an O vacancy with added H and F near the a-SiO₂/a-InGaZnO₄ interface (1.2 Å into the amorphous InGaZnO4 from interface 2) was studied in r²SCAN (remark: one site in one model; one charge is only metastable; the glass itself may hold the carrier; the same calculation in HSE06 missed its lab check), where its thermodynamic charge-state transition energy (+2/+1) measured from the valence band top of amorphous InGaZnO₄ equals 2.27 eV and its thermodynamic charge-state transition energy (+2/0) measured from the valence band top of amorphous InGaZnO₄ equals 1.85 eV.
Within r²SCAN, a single oxygen vacancy flanked by 2 N that substitute for 2 O, near the interface of amorphous Al₂O₃ on amorphous InGaZnO₄ (5.1 Å into the amorphous Al2O3 from interface 1) (remark: one site in one model; the glass itself may hold the carrier; the defect moves or rebonds away from this site; includes a wider rearrangement of the stack; an unsure charge correction; the same calculation in HSE06 missed its lab check) is found to have a thermodynamic charge-state transition energy (+5/+3) measured from the valence band top of amorphous InGaZnO₄ of 0.58 eV.
Within HSE, Mg_Ga-H complex near the a-HfO₂/a-InGaZnO₄ interface (3.1 Å into the amorphous InGaZnO4 from interface 1) (remark: one site in one model; one charge is only metastable; the glass itself may hold the carrier; involves a charge at which the stack's own anions bond to each other; its depth differs with its charge; this method missed its lab check) is found to have a thermodynamic charge-state transition energy (+2/+1) measured from the valence band top of amorphous InGaZnO₄ of 2.75 eV.